{"compound": "Pb2Te3", "space_group": "C2/c", "system": "(20-1) slab", "method": "r2SCAN+rVV10", "remark": "perhaps lowered by a distortion", "surface energy γ [J m-2]": 0.41}